Ba2PuS6 (P42/nmc)
functional: r²SCAN+rVV10
electron density of states mass: 21 m_e
effective density of conduction states at 300 K: 2.4e+21 per cm³
distance to the next conduction band of its spin: 0.00 eV
hole mass: 1.6 m_e
hole density of states mass: 4.0 m_e
effective density of valence states at 300 K: 2e+20 per cm³

C15H17N3O2S (P-1)
functional: r²SCAN+rVV10 shifted to the HSE06 gap
refractive index at 589 nm (at 16° from a): 1.66
refractive index at 589 nm (at 40° from b): 2.13
refractive index at 589 nm (at 35° from c): 3.41

AgGa2Te4 (P-42m)
functional: r²SCAN+rVV10
nearest neighbours (Ga–Te): 2.62 Å
nearest neighbours (Ag–Te): 2.74 Å

Sr4N2F5 (Immm)
functional: DFT-r2SCAN
nearest neighbours (N–N): 1.34 Å
nearest neighbours (Sr–N): 2.40 Å
nearest neighbours (Sr–F): 2.49 Å

Li2YbGeOS3 (Cm)
functional: DFT-r2SCAN
electrons per atom (filled shells, Yb 5d): 1.0
band centre from the valence band top (filled shells, Yb 5d): -5.04 eV
electrons per atom (filled shells, Yb 4f): 13.9
band centre from the valence band top (filled shells, Yb 4f): -0.07 eV
electrons per atom (filled shells, Ge 4s): 1.0
band centre from the valence band top (filled shells, Ge 4s): -11.35 eV

BaRh6B4 (P6/mmm)
functional: DFT-r2SCAN
field gradient Vzz (Ba): 19.6 ×10²¹ V/m²
field gradient's asymmetry (Ba): 0.00
quadrupole coupling size (Ba): 112 MHz
highest NQR line (Ba): 56.0 MHz
field gradient Vzz (Rh): 4.04 ×10²¹ V/m²
field gradient's asymmetry (Rh): 0.70

Pd6AlSn (P4/mmm)
functional: DFT-r2SCAN
states at the Fermi level per eV per atom of its element (Pd 4d): 0.66
states at the Fermi level per eV per atom of its element (Al 3p): 0.16
states at the Fermi level per eV per atom of its element (Sn 5s): 0.14
states at the Fermi level per eV per atom of its element (Sn 5p): 0.24

Ni3PtSi4 (P21/m)
functional: DFT-r2SCAN
shear modulus: 91.2 GPa
Young's modulus: 235 GPa
Poisson ratio: 0.29
density: 7.89 g/cm³
hydrostatic bulk modulus: 183 GPa
universal anisotropy index: 0.74

Zr2Nb4Ga3C3 (C2/c)
functional: DFT-r2SCAN
electrons per atom (filled shells, Zr 4d): 2.9
band centre from the Fermi level (filled shells, Zr 4d): -2.83 eV
electrons per atom (filled shells, Nb 4d): 4.1
band centre from the Fermi level (filled shells, Nb 4d): -3.21 eV
electrons per atom (filled shells, Ga 4s): 1.1
band centre from the Fermi level (filled shells, Ga 4s): -6.51 eV

Nd2Zn6Ge3 (P-62m)
functional: DFT-r2SCAN
states at the Fermi level per eV per atom of its element (Nd 5d): 0.29
states at the Fermi level per eV per atom of its element (Zn 3d): 0.004
states at the Fermi level per eV per atom of its element (Ge 4s): 0.010
states at the Fermi level per eV per atom of its element (Ge 4p): 0.063

CaScPu2O8 (Pmmn)
functional: DFT-r2SCAN
energy above hull: 75 meV/atom
cohesive energy: 6.08 eV/atom
density: 7.00 g/cm³
formation energy with spin-orbit coupling: -3.197 eV/atom

Ca2C (P4/mmm)
functional: DFT-r2SCAN
states at the Fermi level: 0.85 per eV per atom